Calculated properties

Compound  Symmetry  Method  Mean atomic volume [Å^3/atom]
Nb2Ti2GeSi  P4mm  MACE-MPA-0 (machine-learned potential)  16